Computed values

RPBE//rev-vdW-DF2 predicts that the loss of one H atom from adsorbed CH3CCH to the Mo(110) surface, leaving CH2CCH* and H* has an intrinsic activation energy of the surface step, from the adsorbed reactant of 0.77 eV and a transition-state energy referenced to the vapour-phase reactant of -2.32 eV. RPBE//rev-vdW-DF2 gives the reaction Rh(C2H4)2(acac)* → Rh(CH3C(O)CHC(CH2)O)(C2H4)2* + H* on Rh(211) (acac: acetylacetonate) an intrinsic activation energy of the surface step, from the adsorbed reactant of 0.48 eV and a transition-state energy referenced to the vapour-phase reactant of 0.44 eV. optB88-vdW//rev-vdW-DF2 predicts that the splitting of an adsorbed H2 molecule into 2 H adatoms on H-precovered Ru(0001), initial H coverage 13.8 nm⁻² (cell cross-section 1.02 nm^2) (remark: the same calculation in rev-vdW-DF2 missed its lab check on clean surfaces' barriers) has an intrinsic activation energy of the surface step, from the adsorbed reactant of 0.02 eV, a reverse reaction barrier with respect to separately adsorbed products of 0.76 eV, a transition-state energy referenced to the vapour-phase reactant of -0.12 eV and a change in apparent activation energy relative to the clean surface, both measured from the gas phase of 0.27 eV. rev-vdW-DF2 gives the reaction Ti(HBr)NBr2* → TiNBr2* + HBr* on N/Ti-terminated TiN(100) (remark: this method missed its lab check; a bond is so stretched that an adsorbate may be little more than its pieces; freeing the products takes more than this barrier; a reactant or product has no intact minimum) an intrinsic activation energy of the surface step, from the adsorbed reactant of 0.04 eV. r2SCAN+rVV10//rev-vdW-DF2 predicts that the dissociation of BOC(CF3)(CHC(CF3)(O))* into hfac* and B* on Ir(211) (hfac: hexafluoroacetylacetonate) (remark: the same calculation in rev-vdW-DF2 missed its lab check) has an intrinsic activation energy of the surface step, from the adsorbed reactant of 1.08 eV.